Computed values

clean Si(001)-2×1, reaction SiH4(g) → SiH3* + H* (dissociative adsorption) at facing atoms of two dimer rows (bare Si and bare Si), 2.36 nm² cell | r²SCAN+rVV10 (remark: not checked against measurements; a state with two lone dangling bonds may have a lower, spin-polarized form) | energy of the product relative to the separated reactants: -2.07 eV
reaction NiH(tmeda)Cl* → Ni(tmeda)Cl* + H* on Al/Ni-terminated NiAl(110), tmeda: tetramethylethylenediamine | rev-vdW-DF2 (remark: this method puts whole depositions too far uphill) | reaction energy at infinite separation of the adsorbed species: 0.13 eV
the reaction SiCl4* → SiCl3* + Cl* on Ni/Si-terminated NiSi(111) | r²SCAN+rVV10//rev-vdW-DF2 (remark: not checked against measurements) | reaction energy at infinite separation of the adsorbed species: -1.67 eV
the reaction HCl* → Cl* + H* on Ru(0001) precovered with 7.9 Cl per nm², 1.02 nm² cell | RPBE//rev-vdW-DF2 (remark: not checked against measurements) | reaction energy at infinite separation of the adsorbed species: 0.37 eV
CH2CHCH(CH2)O* + O* -> CH2CH(O)CHCH* + OH* on Mo (110) | RPBE//rev-vdW-DF2 (remark: not checked against measurements) | reaction energy at infinite separation of the adsorbed species: 0.52 eV
TiN(111) with a full monolayer of O at the next-layer N lattice sites and 1/3 ML H bonded to O, reaction O-H* + RuCpEt(CO)2 → O-Ru(C5H5)(CO)2* + C2H6 (RuCpEt(CO)2 = dicarbonyl(cyclopentadienyl)(ethyl)ruthenium), lateral cell area: 0.93 nm² | r²SCAN+rVV10 (remark: not checked against measurements; a structure isn't fully relaxed; the gaseous product is hardly bound there) | energy of the adsorbed products relative to the separated reactants: -0.04 eV
amorphous Al2O3 surface with an OH density of 7.2 nm⁻², reaction BuCCH → C6H9* + H* (by C-H scission; BuCCH = 1-hexyne), lateral cell area: 1.11 nm² | r²SCAN+rVV10 (remark: not checked against measurements; one patch of a glass that a learned potential made; the slab has a lower form) | energy of the adsorbed products relative to the separated reactants: -0.22 eV
wurtzite CoO(0001) with 5.7 bridging OH per nm² (a model of cobalt's native oxide), reaction Ru(tmm)(CO)3 → C7H5O3Ru* + H* (by C-H scission, and then H2O leaves to the gas; Ru(tmm)(CO)3 = tricarbonyl(trimethylenemethane)ruthenium) at a full inhibitor layer of acetylacetone (enol) (bound by Hacac + OH* → C5H7O2* + H2O; 2.8 per nm²), less one molecule per cell,, 1.40 nm² cell | r²SCAN+rVV10 (remark: not checked against measurements; other bonds change too) | energy of the adsorbed products relative to the separated reactants: -0.10 eV | overall energy change of reaction from isolated reactants to isolated products: 0.77 eV
reaction SiI* → I* + Si* on Si-terminated TiSi(210) (axes b < c < a) | optB88-vdW//rev-vdW-DF2 (remark: not checked against measurements) | reaction energy at infinite separation of the adsorbed species: -0.20 eV
fluorinated monoclinic HfO2(-111) surface at a F coverage of 18.3 nm⁻², ligand transfer F* + Si(CH3)4 → CH3* + SiF(CH3)3, which hands CH3 to a top Hf atom (originally bonded to 5 F and 3 O), lateral cell area of 1.31 nm² | rev-vdW-DF2//r²SCAN+rVV10 (remark: not checked against measurements; other bonds change too; the product has a lower form; the starting site has a lower form; the surface is metastable, as it has a lower form) | ΔE_r from isolated reactants to desorbed products: 1.48 eV | energy of the desorbed gaseous product relative to its adsorbed state: 0.90 eV
reaction NH* + O* → OH* + N* on Si-terminated hexagonal MoSi2(10-11) | optB88-vdW//rev-vdW-DF2 (remark: not checked against measurements) | reaction energy at infinite separation of the adsorbed species: 0.83 eV
the reaction SiH3SiHSiH3* → SiH3SiH* + SiH3* on Si-terminated TaSi2(10-12) | optB88-vdW//rev-vdW-DF2 (remark: not checked against measurements; an adsorbate has partly split) | reaction energy at infinite separation of the adsorbed species: -0.58 eV